| Crystal | Symmetry | Case | Method | Remark | Result |
|---|---|---|---|---|---|
| LaYCo2O6 | Pmc2_1 | - | r2SCAN + spin-orbit coupling | - | spin-splitting energy ΔE (VB) 0.00 meV; conduction band spin-splitting energy 2 meV |
| C12H6F6N2O | C2/c | - | r2SCAN+rVV10 | - | mean Bader atomic volume of carbon 8.8 Å^3; mean Bader atomic volume of hydrogen 6.2 Å^3; mean Bader atomic volume of oxygen 14.9 Å^3; mean Bader atomic volume of nitrogen 16.2 Å^3; mean Bader atomic volume of fluorine 14.8 Å^3 |
| ordered Mg3In0.5Ga0.5 | C2/m | - | r2SCAN | - | closest Mg–Ga contact distance 3.05 Å; smallest magnesium–magnesium separation d_min 3.05 Å; closest Mg–In contact distance 3.12 Å |
| Na4Sm3BiSe8 | R-3m | - | r2SCAN+rVV10 | 4f levels left out | calculated bandgap energy 2.39 eV |
| KSnAs | P63mc | - | r2SCAN+rVV10 | - | bandgap pressure coefficient αP 103 meV/GPa; calculated dE_g/d ln V -3.11 eV; calculated derivative of the smallest direct gap with respect to ln V -2.67 eV; bulk modulus B 30.3 GPa |
| PaSnI6 | C2/m | - | r2SCAN+rVV10 | - | number of electrons in occupied 6d states per Pa atom 2.4; number of electrons in occupied 5f states per Pa atom 1.8; centre of gravity of the occupied Pa 5f states with respect to the top of the valence band -0.86 eV; number of electrons in occupied 5s states per Sn atom 1.9; centre of gravity of the occupied Sn 5s states with respect to the top of the valence band -6.17 eV; number of electrons in occupied 5p states per Sn atom 1.6 |
| RbMnUS3 | Cmcm | - | r2SCAN+rVV10 | - | μ0M 0.15 T; spin polarization ratio at the Fermi level -100 % |
| CaGa2 | P63/mmc | - | r2SCAN | - | volume-normalised absorption cross-section of a small spherical particle in water over 400–700 nm 9.2 μm²/μm³; volume-normalised absorption cross-section of a small spherical particle in water over 700–1350 nm 1.2 μm²/μm³ |
| LaMg3Ir2 | C2/m | - | r2SCAN | - | interband contribution to ε2 at 0.5 eV 60; interband contribution to ε2 at 0.75 eV 55; interband contribution to ε2 at 1 eV 41; interband contribution to ε2 at 1.25 eV 31; interband contribution to ε2 at 1.5 eV 26; interband contribution to ε2 at 2 eV 22 |
| Sr2Pd6ZnSi | C2/m | - | r2SCAN | - | mean imaginary part of the interband dielectric function from 800 to 2500 nm 22 |
| ZnSn(SO4)3 | R3c | - | r2SCAN | - | conduction-band effective mass 0.55 m0 |
| Zr6FeTe2 | P-62m | - | r2SCAN | - | Drude plasma frequency 2.48 eV; RMS Fermi velocity 2.93 ×10⁵ m/s; λ × ρ0 24.6 ×10⁻¹⁶ Ω m²; min. plasma freq. 1.26 eV; maximum plasma frequency 3.91 eV; resistivity × MFP along the best axis 10.5 ×10⁻¹⁶ Ω m² |
| TiVFeRu | P4mm | Mössbauer signal from 99Ru nuclei | r2SCAN | - | Ru IS vs. Ru metal 0.11 mm/s; Mössbauer quadrupole coupling of ruthenium 0.13 mm/s; EFG tensor eigenvalue Vzz for Ru 1.69 ×10²¹ V/m²; η of the EFG at Ru 0.00 |
| dhcp Al | P63/mmc | - | r2SCAN | - | C11 153 GPa; C12 65.9 GPa; C13 58.0 GPa; C33 154 GPa; C44 38.7 GPa |
| La2PdZn3 | Fmmm | - | r2SCAN | - | mean atomic volume 22.6 Å^3/atom |
| C2H3CuN4S | P2_1/c | - | r2SCAN+rVV10 | - | E_form 0.10 eV atom⁻¹ |